We ran HSE06 hybrid DFT on CdMnSSe (Pmm2) (no spin) (remark: doubtful: it includes the strain energy of another functional's geometry) and found that its energy referenced to the solution from a ferromagnetic initial guess is 3947 meV per Mn atom.